DFT results

When substitutional Lu on the Pt site (Lu_Pt) in half-Heusler PtTiGe (12.5% Lu-doped) is calculated with hybrid DFT (HSE06) (remark: doubtful: the cells may differ in a second way, such as a distortion that only some of them made, so their differences needn't come from the stated change), the calculated widest gap near the Fermi level is 0.420 eV, the calculated gap between filled and empty levels is 0.420 eV and the largest spin moment on one atom is 1.249 μB.